First-principles data

Crystal  Space group  Method  Result
Ti3NbIn2C2  P3m1  r2SCAN  closest Ti–C contact distance 2.11 Å; closest Nb–C contact distance 2.21 Å; closest Ti–In contact distance 3.01 Å
OPoU  P4/nmm  r2SCAN+rVV10  closest U–O contact distance 2.34 Å; closest U–Po contact distance 3.31 Å